RPBE gives Mo(Mg) Σ3 (112)/[1-10] symmetric tilt grain boundary, bcc Mo host with Mg at the boundary (one solute per 0.73 nm² of boundary area) (remark: only its sign in r2SCAN was checked against measurements) a Rice-Wang ΔW_sep per solute, most favorable free-surface site on either side of the fracture (< 0 embrittling) of -1.45 eV.
PBEsol gives tungsten impurity at the CSL Σ7 (21-30)[0001] symmetric tilt boundary in close-packed hexagonal ruthenium (one solute per 0.61 nm² of boundary area) (remark: only its sign in r2SCAN was checked against measurements; the host has moments that may be an artifact) a Rice-Wang ΔW_sep per solute, most favorable free-surface site on either side of the fracture (< 0 embrittling) of -0.09 eV.
RPBE gives C-doped Σ5 (310)[001] symmetric tilt grain boundary of bcc Nb (one solute per 0.86 nm² of boundary area) (remark: only its sign in r2SCAN was checked against measurements; the two sides sheared, so it depends on the coverage) a Rice-Wang ΔW_sep per solute, most favorable free-surface site on either side of the fracture (< 0 embrittling) of 0.71 eV.
RPBE predicts that N at the coincidence interface of Rh(111) with bcc Ta(110) (one impurity atom per 0.75 nm², near-coincidence match of 6:5 surface cells, in-plane rotation 19.5°, misfit accommodated by straining the tantalum -0.4% and -2.4%) (remark: the same calculation in r2SCAN missed its lab check; an idealized interface, with no sites tried inside the Ta; the conductor would break within itself first) has a Rice-Wang change in work of separation per solute atom, solute on the Ta fracture surface (negative if embrittling) of -1.23 eV.